With TASK, we obtain for an O vacancy near the interface of SiO2 on a Si0.75Ge0.25(110) layer strained to the Si lattice (0.3 Å deep in a-SiO2, measured from interface 1) (remark: one site in one model; one charge is only metastable; includes a wider rearrangement of the stack; the same calculation in HSE06 missed its lab check) a transition level above valence band of Si0.75Ge0.25 (0/-1) of 2.71 eV, a transition level above valence band of Si0.75Ge0.25 (0/-2) of 1.78 eV and a transition level above valence band of Si0.75Ge0.25 (-1/-2) of 0.84 eV.